Computed values

RbAgO (I4/mmm) / r²SCAN, of the electrons alone, at long wavelengths / refractive index n: 1.886 / birefringence Δn: 0.212
PdNb2O6 (Immm) / r²SCAN, of the electrons alone, at long wavelengths / refractive index n: 2.736 / birefringence Δn: 0.446
CsNbB2O6 (Cm) / r²SCAN, of the electrons alone, at long wavelengths / refractive index n: 1.794 / birefringence Δn: 0.085
ordered K$_{0.5}$Li$_{2.5}$Sb (R$\bar{3}$m) / r²SCAN, of the electrons alone, at long wavelengths / refractive index n: 2.705 / birefringence Δn: 0.055
Na2SO3 (P-3) / r²SCAN, of the electrons alone, at long wavelengths / refractive index n: 1.563 / birefringence Δn: 0.052; vs measured: refractive index 1.565 (hexagonal, at 589 nm, single listed value)
MgZrS$_{2}$ (P6$_{3}$/mmc) / r²SCAN, of the electrons alone, at long wavelengths / refractive index n: 3.580 / birefringence Δn: 1.131
TlNbWO$_{6}$ (Ima2) / r²SCAN, of the electrons alone, at long wavelengths / refractive index n: 2.230 / birefringence Δn: 0.193
Pb(HCO$_{2}$)$_{2}$ (P2$_{1}$2$_{1}$2) / r²SCAN, of the electrons alone, at long wavelengths / refractive index n: 1.741 / birefringence Δn: 0.073
FeRuP4 (P21/c) / r²SCAN, of the electrons alone / refractive index n: 4.322 / birefringence Δn: 0.428
Lu$_{2}$WO$_{3}$F$_{6}$ (P3c1) / r²SCAN, of the electrons alone, at long wavelengths / refractive index n: 1.572 / birefringence Δn: 0.077
NaLa$_{5}$Ti$_{5}$O$_{18}$ (R3) / r²SCAN, of the electrons alone, at long wavelengths / refractive index n: 2.355 / birefringence Δn: 0.119
KLaBi2O6 (R3) / r²SCAN, of the electrons alone, at long wavelengths / refractive index n: 2.703 / birefringence Δn: 0.164